First-principles data

| Formula | Space group | System | Theory | Remark | Result | observed |
|---|---|---|---|---|---|---|
| Fe2PtNi | Pmmm | - | EAM (force field) | - | cell volume per atom 12 Å3/atom | - |
| Cr | Im-3m | (001) surface, 9.9 Å film | rev-vdW-DF2 | doubtful | DOS near EF (about ±0.2 eV) 1.267 states/eV per atom | - |
| CdFeBr4 | - | two-dimensional (2D) nanosheet | WC | - | net magnetization 0.7 μB/atom | - |
| SnSi | I-4m2 | - | PBE | - | mass per unit volume 5.570 g/cm^3; avg. NN distance rNN 2.787 Å; average distance from Sn to its 6 nearest neighbors 2.873 Å; average distance from Si to its 6 nearest neighbors 2.873 Å | - |
| TiTaNb2C4 | P4mm | - | r2SCAN | - | a-axis lattice constant 3.147 Å; length of lattice vector c 8.860 Å | - |
| Ta3Se4 | C2/m | - | PBE | - | DOS near EF (about ±0.4 eV) 0.472 states/eV per atom | - |
| CsRbNi2Cl6 | P-6m2 | - | PBE | - | highest spin magnetic moment among all atomic sites 1.483 Bohr magnetons | - |
| BN | F-43m | Zn substituting for B, 1 in 27 | r2SCAN+rVV10 | doubtful: the moment doesn't fit the electron count, so bands are partly filled on this k-mesh | calculated largest spacing between adjacent energy levels near the Fermi level 4.311 eV; calculated gap between the highest occupied and lowest unoccupied levels 0.000 eV | undoped BN (zincblende, F-43m): band gap 6.4 eV (300 K) |
| NbN | - | (10-10) thin film, ~8 Å thick, outermost Nb replaced by Zr | PBE | - | DOS near EF (about ±0.2 eV) 0.419 states/eV per atom | - |
| CoNi2Si6 | P-3m1 | (11-20) slab, thickness t = 7.6 Å | PBEsol | - | DOS near EF (about ±0.2 eV) 0.272 states/eV per atom | - |
| LiIn | Pm-3m | neutral Li antisite on the In site (Li(In)), supercell of 32 atoms, under lithium-rich conditions | PBEsol | - | defect formation enthalpy ΔHf -0.5 eV | - |
| thortveitite-type Sc2Si2O7 | - | (110) slab, thickness t = 10.2 Å | PBEsol | - | surface formation energy 1.0 J/m^2 | - |
| Pb2GeS4 | P2_1/c | neutral Ge monovacancy (V(Ge)), 28 atoms per supercell | PBEsol | - | calculated largest spacing between adjacent energy levels near the Fermi level 1.410 eV; calculated gap between the highest occupied and lowest unoccupied levels 1.410 eV | undoped Pb2GeS4 (α, monoclinic, P21/c): band gap 2.29 eV |
| ordered InSe0.5S0.5 | P3m1 | Bi dopant on a Se site (Bi(Se)) (site 1 of 4), with 25% bismuth | PBE+D3(BJ) | - | a-axis lattice constant 3.934 Å; length of lattice vector c 33.81 Å; average bond length at the dopant site (3 nearest neighbors) 2.997 Å; volume change per atom 1.503 % | - |
| ordered Si0.5Ge0.5 | Cm | neutral Ge monovacancy (V(Ge)) (next to 2 Ge and 2 Si), 30 atoms per supercell | PBEsol | - | calculated gap between the highest occupied and lowest unoccupied levels 0.000 eV | - |
| ordered Ga0.5Al0.5N | Pmc2_1 | neutral H interstitial defect (H(i)), 32 atoms per supercell, pure elements as reference | PBEsol | - | defect formation enthalpy ΔHf 2.7 eV | - |
| SnSSe | P3m1 | sheet, 5 layers | LDA | doubtful | electron affinity 5.9 eV | - |
| In4Te2SeS | Cm | - | PET-MAD-S 1.6+D3(BJ) (machine-learned potential) | - | softest optical mode frequency at q = 0 (negative if unstable) 36.46 cm-1 | - |
| ordered Cd0.5Hg0.5Te | Pmc2_1 | - | r2SCAN | - | a-axis lattice constant 4.643 Å; b lattice parameter 8.023 Å; length of lattice vector c 7.613 Å; mass per unit volume 6.654 g/cm^3; avg. NN distance rNN 2.841 Å; shortest interatomic contact 2.838 Å | - |
| zinc-blende GaP | F-43m | (110) slab, thickness t = 7.7 Å | RPBE | - | calculated minimum direct energy gap 1.833 eV | bulk GaP (F-43m): smallest direct gap 2.77 eV (298 K, spectroscopic ellipsometry) |
| Ru3IrO8 | P2/m | - | LDA | - | DOS near EF (about ±0.4 eV) 0.593 states/eV per atom | - |
| Ta5NbN6 | P-62m | C dopant on a N site (C(N)) (next to 1 Nb and 4 Ta), with 5.56% carbon | vdW-DF2 | - | DOS near EF (about ±0.4 eV) 0.097 states/eV per atom | - |
| Ti3Mo3C2P4 | P-3m1 | neutral P-on-C antisite, 48-atom cell, from the pure elements | PBEsol | - | defect formation enthalpy ΔHf -0.9 eV | - |
| RuCuAg | I4mm | (100) slab, thickness t = 3.9 Å | PET-OMAD-S (machine-learned potential) | - | surface formation energy 1.7 J/m^2 | - |
| LaGdY10 | Cm | - | SevenNet-0 (machine-learned potential) | - | cell volume per atom 33 Å3/atom | - |
| Ta3Co3Ge2Si | P-62m | - | PBE | doubtful: the average over energy may be far from the value at the Fermi level itself, and can even change the other way | DOS near EF (about ±0.4 eV) 0.739 states/eV per atom | - |
| Si8CGe7 | P1 | neutral Si vacancy (site 3 of 4), 32-atom cell | optB88-vdW | - | calculated gap between the highest occupied and lowest unoccupied levels 0.000 eV | - |
| Li3Ga2 | R-3m | (0001) slab, thickness t = 13.8 Å | MS2 | doubtful: it includes the strain energy of another functional's geometry | surface formation energy 2.0 J/m^2 | - |
| Ca6HfO8 | Fm-3m | neutral native O interstitial (O(i)), 30 atoms per supercell | PBEsol | - | largest displacement of a host atom 1.260 Å | - |
| cadmoselite (CdSe) | - | neutral Cd monovacancy (V(Cd)), 36 atoms per supercell | PBEsol | doubtful | total spin moment ms of the cell 0.486 Bohr magnetons; highest spin magnetic moment among all atomic sites 0.054 Bohr magnetons | - |
| CdSb2 | Pna21 | (100) surface, 22.7 Å film | PBE+D3(BJ) | doubtful: it includes the strain energy of another functional's geometry | surface formation energy 0.4 J/m^2 | - |
| GeSc2Se2Te2 | Imm2 | (100) surface, 8.4 Å film | PET-OMAD-S+D3(BJ) (machine-learned potential) | - | surface formation energy 0.6 J/m^2 | - |